First-principles data

1. La2RhIr4Ge3 in P-4m2: DFT (r2SCAN) mean Bader charge (La) 1.65 e, mean Bader charge (Rh) -0.24 e, mean Bader charge (Ir) -0.97 e, mean Bader charge (Ge) 0.27 e
2. KVO(SO4)2 in P212121: DFT (r2SCAN) mean Bader charge (K) 0.92 e, mean Bader charge (V) 2.34 e, mean Bader charge (S) 4.07 e, mean Bader charge (O) -1.27 e
3. B6Sb in R-3m: DFT (r2SCAN) mean Bader charge (B) -0.07 e, mean Bader charge (Sb) 0.40 e
4. TiCoCu in Cmcm: DFT (r2SCAN) mean Bader charge (Ti) 1.36 e, mean Bader charge (Co) -0.97 e, mean Bader charge (Cu) -0.40 e
5. C20H14F4I2N2O4 in P-1: r²SCAN+rVV10 mean Bader charge (C) 0.42 e, mean Bader charge (H) 0.08 e, mean Bader charge (O) -1.18 e, mean Bader charge (N) -1.31 e, mean Bader charge (I) 0.30 e, mean Bader charge (F) -0.68 e
6. Ti2In in I4/mmm: DFT (r2SCAN) mean Bader charge (Ti) 0.52 e, mean Bader charge (In) -1.04 e
7. AgSnP2Se6 in C2: r²SCAN+rVV10 mean Bader charge (Ag) 0.37 e, mean Bader charge (Sn) 1.08 e, mean Bader charge (P) 0.43 e, mean Bader charge (Se) -0.38 e
8. C18H14O4S3 in P21: r²SCAN+rVV10 mean Bader charge (C) -0.07 e, mean Bader charge (H) 0.08 e, mean Bader charge (O) -1.35 e, mean Bader charge (S) 1.86 e
9. W2CoRh in I4/mmm: DFT (r2SCAN) mean Bader charge (W) 0.55 e, mean Bader charge (Co) -0.23 e, mean Bader charge (Rh) -0.87 e
10. Ca3Ag2Ge4 in C2/m: DFT (r2SCAN) mean Bader charge (Ca) 1.42 e, mean Bader charge (Ag) -0.61 e, mean Bader charge (Ge) -0.76 e
11. ErAuSn in P63mc: DFT (r2SCAN) mean Bader charge (Er) 1.64 e, mean Bader charge (Au) -1.38 e, mean Bader charge (Sn) -0.26 e
12. YbLu2Po4 in P2/m: r²SCAN+rVV10 mean Bader charge (Yb) 1.41 e, mean Bader charge (Lu) 1.73 e, mean Bader charge (Po) -1.22 e
13. C18H15BrO3 in P-1: r²SCAN+rVV10 mean Bader charge (C) 0.16 e, mean Bader charge (H) 0.05 e, mean Bader charge (O) -1.18 e, mean Bader charge (Br) -0.08 e
14. NbPdTe5 in Pnma: r²SCAN+rVV10 mean Bader charge (Pd) -0.20 e, mean Bader charge (Nb) 1.29 e, mean Bader charge (Te) -0.22 e
15. Zr2(PO4)3 in R-3c: DFT (r2SCAN) mean Bader charge (Zr) 2.83 e, mean Bader charge (P) 3.92 e, mean Bader charge (O) -1.45 e
16. Ba2Pd6PtGe in C2/m: DFT (r2SCAN) mean Bader charge (Ba) 1.33 e, mean Bader charge (Pd) -0.38 e, mean Bader charge (Pt) -0.72 e, mean Bader charge (Ge) 0.34 e
17. PaHBr6 in P-1: r²SCAN+rVV10 mean Bader charge (Pa) 2.42 e, mean Bader charge (H) 0.29 e, mean Bader charge (Br) -0.45 e
18. EuLu2O4 in Pnma: DFT (r2SCAN) mean Bader charge (Eu) 1.55 e, mean Bader charge (Lu) 2.14 e, mean Bader charge (O) -1.46 e
19. Mg4Ga5Sn in P4/mmm: DFT (r2SCAN) mean Bader charge (Mg) 1.52 e, mean Bader charge (Ga) -1.23 e, mean Bader charge (Sn) 0.06 e
20. NbZnGa in P4/nmm: DFT (r2SCAN) mean Bader charge (Nb) 0.85 e, mean Bader charge (Zn) -0.13 e, mean Bader charge (Ga) -0.72 e
21. rock-salt rubidium hydride in Fm-3m: r²SCAN+rVV10 mean Bader charge (Rb) 0.77 e, mean Bader charge (H) -0.77 e
22. Sr4SnI4 in C2/m: r²SCAN+rVV10 mean Bader charge (Sr) 1.44 e, mean Bader charge (Sn) -2.38 e, mean Bader charge (I) -0.84 e
23. Ba2SrO3 in Immm: DFT (r2SCAN) mean Bader charge (Ba) 1.47 e, mean Bader charge (Sr) 1.55 e, mean Bader charge (O) -1.50 e
24. C11H9Cl2NO2 in P-1: r²SCAN+rVV10 mean Bader charge (C) 0.21 e, mean Bader charge (H) 0.09 e, mean Bader charge (O) -1.01 e, mean Bader charge (N) -0.63 e, mean Bader charge (Cl) -0.24 e
25. WC-type molybdenum monophosphide: DFT (r2SCAN) mean Bader charge (Mo) 0.80 e, mean Bader charge (P) -0.80 e
26. ordered RbI0.8Cl0.2 in Immm: r²SCAN+rVV10 mean Bader charge (Rb) 0.83 e, mean Bader charge (I) -0.82 e, mean Bader charge (Cl) -0.87 e
27. Nb2TeSe8 in I422: r²SCAN+rVV10 mean Bader charge (Nb) 1.60 e, mean Bader charge (Te) -0.05 e, mean Bader charge (Se) -0.40 e
28. C10H16CdN2O4S4 in P-1: r²SCAN+rVV10 mean Bader charge (N) -1.42 e, mean Bader charge (H) 0.07 e, mean Bader charge (Cd) 1.32 e, mean Bader charge (C) 0.05 e, mean Bader charge (O) -1.38 e, mean Bader charge (S) 1.35 e
29. Fe3Al2Si in P-3m1: DFT (r2SCAN) mean Bader charge (Fe) -1.34 e, mean Bader charge (Al) 2.06 e, mean Bader charge (Si) -0.11 e
30. Sr2PdAuAs2 in P-6m2: DFT (r2SCAN) mean Bader charge (Sr) 1.46 e, mean Bader charge (Pd) -0.62 e, mean Bader charge (Au) -0.69 e, mean Bader charge (As) -0.80 e
31. C18H20O2 in P-1: r²SCAN+rVV10 mean Bader charge (C) 0.04 e, mean Bader charge (H) 0.08 e, mean Bader charge (O) -1.21 e
32. Ba3AgSn in P21/m: DFT (r2SCAN) mean Bader charge (Ba) 1.04 e, mean Bader charge (Ag) -0.93 e, mean Bader charge (Sn) -2.20 e